Computed values

Crystal, Symmetry, System, Functional, Remark, Result, lab value
Mg2Hg8SeS9, P1, -, r²SCAN+rVV10, -, D_calc 7.54 g/cm^3; E_hull (compound itself excluded from the hull) 85 meV/atom; atomization energy per atom 2.45 eV atom⁻¹, -
MgCd2Se3(010), Imm2, -, RPBE, relaxed again to a volume 8% larger than its try's, RPBE ΔE_ads(*H) 1.43 eV, -
Cs2SrSnO4, I-4, -, HSE06, -, theoretical energy band gap 4.22 eV, -
LaPtIn2, Cmcm, -, r²SCAN, -, total magnetic moment per atom 0.00 μB/atom, -
V3O7, Pmmn, -, r²SCAN, -, average surface energy γ_avg of the Wulff particle 0.30 J/m^2; surface area fraction of the dominant form on the equilibrium crystal shape 59 %; equilibrium crystal shape (ECS) elongation 1.09; Wulff shape sphericity Ψ 0.69; energy of formation of a 5 nm nanocrystal -2.450 eV atom⁻¹, -
ScCo2In, Pmma, -, r²SCAN, -, ΔEf -0.28 eV atom⁻¹, -
Ti3Os5Ge2(10-17), R-3m, -, r²SCAN, -, surface formation energy 2.77 J/m^2, -
LiPa3O8(111), Pm-3m, -, r²SCAN, -, IP 6.84 eV, -
RaSr2(O2)3, C2/m, -, r²SCAN, -, D_calc 6.00 g/cm^3; E_hull (compound itself excluded from the hull) 25 meV/atom; atomization energy per atom 4.48 eV atom⁻¹, -
Ga2Te3 (gallium(III) telluride), I-42d, -, r²SCAN+rVV10, -, atomic volume 30.9 A^3/atom, -
BiRhS, P21/c, -, r²SCAN, -, D_calc 9.05 g/cm^3; atomization energy per atom 3.90 eV atom⁻¹, "BiRhS (pyrite-type derivative, P213): density = 9.88 g/cm³ (298 K, X-ray density)"
Sc7Al9O24, Cm, -, r²SCAN, -, D_calc 4.25 g/cm^3; E_hull (compound itself excluded from the hull) 42 meV/atom; atomization energy per atom 6.72 eV atom⁻¹, -
KCuSnTe2(201), Pnma, -, r²SCAN, may be polar, surface formation energy 0.18 J/m^2, -
La3Bi5O12, P21, -, r²SCAN+U, -, D_calc 7.46 g/cm^3, -
RaZrO3, Pm-3m, -, HSE06, -, "theoretical smallest direct band-gap energy Eg,dir 4.85 eV", -
Mo3Ni11C2, Cmmm, -, r²SCAN, the magnetic order is undecided, total magnetic moment per atom 0.19 μB/atom, -
Co3Ir2, C2/m, -, r²SCAN, -, ΔEf 0.07 eV atom⁻¹, -
Tl3Ga5O12, P21, -, HSE06, -, "theoretical smallest direct band-gap energy Eg,dir 1.96 eV; theoretical SOC-corrected band gap 1.93 eV", -
monoclinic GaAlO3(100), -, -, r²SCAN, -, surface formation energy 0.84 J/m^2, -
Li2GeO3 (lithium metagermanate), C2/c, -, r²SCAN, -, modulus of rigidity (G) 90 GPa; E-modulus 218 GPa, -
NbNF2, P3121, "ion: F, by: vacancy, directions: 3", "PBEsol (on a learned potential's structures, which DFT didn't relax again where its forces were small, with any size correction from that potential's own relaxations)", here with no correction for the supercell's size, 3D percolation barrier for vacancy-mediated F migration 0.42 eV, -
NaBa5As2O, I4/mcm, -, r²SCAN+rVV10, -, D_calc 4.29 g/cm^3; E_hull (compound itself excluded from the hull) 82 meV/atom; atomization energy per atom 3.69 eV atom⁻¹; DOS(EF) 0.41 per eV per atom, -
Sc2TiAl6, I41/amd, -, "a calculation of the electrons' pair interaction (RPA screening on LDA's bands, with Morel-Anderson retardation)", -, renormalized Coulomb parameter μ* at a phonon frequency of 25 meV 0.10, -
Sm6Os5Be7, P63/mcm, (0001) surface, r²SCAN, perhaps lowered by a distortion, surface formation energy 1.25 J/m^2, -
Sn7GeW8O33, P1, -, r²SCAN+U, -, D_calc 7.21 g/cm^3, -
Hf4MnOs2Ir(100), P4/mmm, no spin, r²SCAN, -, surface formation energy 2.66 J/m^2, -
YGeSb2, Cmcm, -, r²SCAN, -, atomic volume 27.4 A^3/atom, -
Pm3BiO6, Ia-3, -, r²SCAN, -, ΔEf -3.08 eV atom⁻¹, -
Ti31S32, Cm, -, "r²SCAN, with faces that a learned potential relaxed and DFT didn't", -, "nanoparticle formation energy ΔEf at a size of 5 nm, using slab models relaxed only with a machine-learned interatomic potential -1.452 eV atom⁻¹", -
K2BeSiS4, P2/c, -, r²SCAN, -, atomic volume 25.3 A^3/atom, -
AgNiO2, C2/m, -, r²SCAN, -, D_calc 7.03 g/cm^3; E_hull (compound itself excluded from the hull) 62 meV/atom; atomization energy per atom 4.04 eV atom⁻¹; DOS(EF) 0.12 per eV per atom, -
Cr4SiB4, Immm, -, PBEsol, -, compression modulus 301 GPa, -